formula  space group  method  ρ × λ parallel to the c axis [10⁻¹⁶ Ω m²]
NaAl2As2  R-3m  rev-vdW-DF2  116.9
Hf₂TiC₂N  P3m1  GGA-PBE  21.32